Free holes in 2H-WTe2 in P63/mmc was studied in HSE06 with spin–orbit coupling, where its Seebeck coefficient S at T = 600 K and doping concentration 1e+18 cm⁻³ equals 556 μV/K, its Seebeck coefficient S at T = 600 K and doping concentration 1e+19 cm⁻³ equals 359 μV/K, its Seebeck coefficient S at T = 600 K and doping concentration 1e+20 cm⁻³ equals 172 μV/K and its Seebeck coefficient S at T = 600 K and doping concentration 1e+21 cm⁻³ equals 55 μV/K.